## ZrCu4Al (F-43m)
PBEsol+SOC results
near-Fermi-level density of states (DOS, window half-width ≈ 0.4 eV): 0.556 states/eV per atom

## Cr2NiB2 (P4/mbm), neutral Cr_Ni center, 40-site supercell
HSE results
near-Fermi-level density of states (DOS, window half-width ≈ 0.4 eV): 0.434 states/eV per atom

## SnGe3Si10 (R3m), C_Si center (site 7 of 10), substituted fraction x = 1/30
HSE results
near-Fermi-level density of states (DOS, window half-width ≈ 0.4 eV): 0.064 states/eV per atom

## MgRh2In (Cmcm)
r²SCAN results
near-Fermi-level density of states (DOS, window half-width ≈ 0.4 eV): 0.329 states/eV per atom

## Ba2CaRuO6 (Fm-3m), Ta_Ca center, substituted fraction x = 1/4
HSE results
remark: not the ground state
near-Fermi-level density of states (DOS, window half-width ≈ 0.4 eV): 0.148 states/eV per atom
spin polarization around the Fermi energy: 99.02 %
cell spin magnetic moment: 11 μB
maximum atom-resolved spin moment: 1.595 μB

## Ti4GeSi (P4/mcc), neutral Ti vacancy, 24-atom cell
LDA results
near-Fermi-level density of states (DOS, window half-width ≈ 0.4 eV): 0.936 states/eV per atom

## SrPtPd2As (C2/m), La substituting for Sr, 1 in 6
HSE results
near-Fermi-level density of states (DOS, window half-width ≈ 0.4 eV): 0.357 states/eV per atom

## ZrNi8Zn3 (P3m1)
GGA-PBEsol results
near-Fermi-level density of states (DOS, window half-width ≈ 0.4 eV): 1.000 states/eV per atom

## HfPdSn (P63mc), neutral V_Pd center, 36-site supercell
HSE12 results
near-Fermi-level density of states (DOS, window half-width ≈ 0.4 eV): 0.160 states/eV per atom

## α-Ti (P63/mmc), Co substituting for Ti, 1 in 36
GGA-PBEsol results
near-Fermi-level density of states (DOS, window half-width ≈ 0.4 eV): 1.336 states/eV per atom

## CuAgIn2Sb2S8 (Imm2)
r²SCAN results
near-Fermi-level density of states (DOS, window half-width ≈ 0.4 eV): 0.292 states/eV per atom
AgInSbS4–CuInSbS4 mixing energy (Imma endmembers as reference): 4.875 meV/atom

## CaCuO2 (P4/mmm), W substituting for Ca, 1 in 8
MS-B86bl results
near-Fermi-level density of states (DOS, window half-width ≈ 0.4 eV): 0.302 states/eV per atom

## Si4C3Ge (Pm)
LDA results
near-Fermi-level density of states (DOS, window half-width ≈ 0.4 eV): 0.096 states/eV per atom

## MoB3 (R-3m), S_B center, substituted fraction x = 1/24
HISS results
near-Fermi-level density of states (DOS, window half-width ≈ 0.4 eV): 0.158 states/eV per atom

## PtHg4Cu3 (Pmmm)
GGA-PBEsol results
near-Fermi-level density of states (DOS, window half-width ≈ 0.4 eV): 0.294 states/eV per atom

## V3Cr2W3 (Fmmm)
GGA-PBEsol results
near-Fermi-level density of states (DOS, window half-width ≈ 0.4 eV): 0.750 states/eV per atom
V3W5–V3Cr5 mixing energy (Im-3m endmembers as reference): 53.08 meV/atom